First-principles data

Crystal  Symmetry  Functional  Lattice constant a [Å]  Lattice constant b [Å]  Lattice constant c [Å]
monoclinic AlIn₄AsP₄  Cm  r2SCAN  7.170  4.139  17.10